First-principles data

[DFT (PBEsol)] Ba-Pd-Pb compound Ba2PdPb (P21/m, No. 11): formation energy per atom = -0.54 eV/atom
[r2SCAN meta-GGA] copper niobium sulfide (CuNbS3) (Pnma, No. 62): formation energy per atom = -0.86 eV/atom
[r2SCAN+U] Ba2CoUO6 (Fm-3m): formation energy per atom = -2.95 eV/atom
[HSE06+D3] NbW2Se2S3Cl (Pm): formation energy per atom = -0.97 eV/atom
[r2SCANh] cesium tungsten oxide (Cs6W2O9) (Fm-3m, No. 225): formation energy per atom = -2.13 eV/atom
[r2SCAN meta-GGA] Ta-Ru-Al-Sn compound Ta3Ru8Al3Sn2 (Pm-3m, No. 221): formation energy per atom = -0.63 eV/atom
[r2SCAN meta-GGA] Al2Ge2O7 (C2/c): formation energy per atom = -2.48 eV/atom
[r2SCAN+rVV10] Cu4Al4PSe6I (F-43m, No. 216): formation energy per atom = -0.64 eV/atom
[r2SCAN meta-GGA] Ba2Ag2GeAs (P-6m2, No. 187): formation energy per atom = -0.70 eV/atom
[HSE06 hybrid DFT] barium thulium oxide (Ba3Tm4O9) (R32, No. 155): formation energy per atom = -3.35 eV/atom
[r2SCAN meta-GGA] TlPaO3 (Pm-3m): formation energy per atom = -2.95 eV/atom
[r2SCAN+U] MnAs2O4 (P42/mbc, No. 135): formation energy per atom = -1.57 eV/atom
[r2SCAN+rVV10] sodium bismuth oxide (NaBi3O8) (Cmmm, No. 65): formation energy per atom = -1.04 eV/atom
[r2SCAN meta-GGA] titanium beryllium carbide (Ti2Be2C3) (R-3m, No. 166): formation energy per atom = -0.68 eV/atom
[HSE06 hybrid DFT] Na2PdS (Cmcm): formation energy per atom = -0.88 eV/atom
[r2SCAN meta-GGA] Zr2GaN (P63/mmc): formation energy per atom = -1.27 eV/atom